Computed values

At the r²SCAN+rVV10 level, Bi2PbS4 (R-3m, no. 166) shows a net magnetic moment of 0.0 μB per atom.
According to r2SCAN, Sc16Ge11Bi (P-4, no. 81) has a net magnetic moment of 0.0 μB per atom.
According to r²SCAN+rVV10, Ga3Cs4BTe8 (Cc, no. 9) has a net magnetic moment of 0.0 μB per atom.
At the r2SCAN level, In4Mg19Ba6 (C2/m, no. 12) shows a net magnetic moment of 0.0 μB per atom.
According to r²SCAN+rVV10, Au3Cu3Cs2S4 (Cm, no. 8) has a net magnetic moment of 0.0 μB per atom.
According to r2SCAN, HfLuBa2HO5 (Cmcm, no. 63) has a net magnetic moment of 0.0 μB per atom.
At the r2SCAN level, W2Ta2Hf3B6C4 (P-6m2, no. 187) shows a net magnetic moment of 0.0 μB per atom.
At the r2SCAN level, CoNi2Zn (P4/mmm) shows a net magnetic moment of 0.7 μB per atom.
At the HSE06+D3 level, GaAlAs2 (R3m) shows a net magnetic moment of 0.0 μB per atom.
According to r²SCAN+D4, CuGa2O4H (Pmn2_1, no. 31) has a net magnetic moment of 0.0 μB per atom.
According to HSE06, Li7CuAl8O16 (R-3m) has a net magnetic moment of 0.0 μB per atom.
According to r2SCAN, Ta3HfSi2 (Cmmm, no. 65) has a net magnetic moment of 0.0 μB per atom.
At the r²SCAN+rVV10 level, V3Ca5O13 (P-6, no. 174) shows a net magnetic moment of 0.0 μB per atom.
According to r2SCAN, InLa3O6 (R3, no. 146) has a net magnetic moment of 0.0 μB per atom.
According to r2SCAN, WCs2O4 (Pnma, no. 62) has a net magnetic moment of 0.0 μB per atom.
According to r2SCAN, V9S16 (C2/m) (remark: the magnetic order is undecided) has a net magnetic moment of 0.5 μB per atom.
At the r2SCAN level, Si17O6N14 (P21) shows a net magnetic moment of 0.0 μB per atom.
According to r²SCAN+rVV10, MoTa3S8 (P6_3/mmc, no. 194) (remark: the magnetic order is undecided) has a net magnetic moment of 0.1 μB per atom.
According to HSE06, BeCd2MgS4 (Pmn2_1, no. 31) has a net magnetic moment of 0.0 μB per atom.
At the r2SCAN level, Y2GeO5 (C2/c) shows a net magnetic moment of 0.0 μB per atom.
According to r2SCAN, Ce2SrO4 (I-42d, no. 122) (remark: the magnetic order is undecided) has a net magnetic moment of 0.3 μB per atom.
According to r²SCAN+U, V2O5 (P-4m2, no. 115) has a net magnetic moment of 0.0 μB per atom.
At the r2SCAN level, cubic perovskite CaRbF3 shows a net magnetic moment of 0.0 μB per atom.
According to r2SCAN, PbBe6Ge5P12 (P1, no. 1) has a net magnetic moment of 0.0 μB per atom.
At the r2SCAN level, ZnSiAs2 (Pna2_1, no. 33) shows a net magnetic moment of 0.0 μB per atom.
According to HSE06, Gd3O(CO3)3(OH) (R3, no. 146) (remark: the magnetic order is undecided) has a net magnetic moment of 0.4 μB per atom.
According to r2SCAN, Nb2ZnPb3O9 (Cm, no. 8) has a net magnetic moment of 0.0 μB per atom.
At the r2SCAN level, Zr8Rh4B19 (P-3m1) shows a net magnetic moment of 0.0 μB per atom.
At the r2SCAN level, TaLa3S7 (P6_3mc, no. 186) shows a net magnetic moment of 0.0 μB per atom.
According to r2SCAN, CdNi16Ge15 (Pm, no. 6) has a net magnetic moment of 0.0 μB per atom.
According to r2SCAN, PbBaO3 (R-3c, no. 167) has a net magnetic moment of 0.0 μB per atom.
According to r2SCAN, Zn2Al2Se5 (C2) has a net magnetic moment of 0.0 μB per atom.